r2SCAN gives amorphous Si63B37 oxynitride with 12% N (remark: a learned potential made the glass) a static k value of 4.134. r²SCAN+rVV10 predicts that a-La0.75Mg0.25O1.12N0.17 (remark: a learned potential made the glass) has a harmonic specific heat at 100 K of 0.182 kJ/(kg K), a harmonic specific heat at 150 K of 0.258 kJ/(kg K), a harmonic specific heat at 200 K of 0.310 kJ/(kg K), a harmonic specific heat at 250 K of 0.345 kJ/(kg K), a harmonic specific heat at 300 K of 0.368 kJ/(kg K) and a harmonic specific heat at 400 K of 0.395 kJ/(kg K).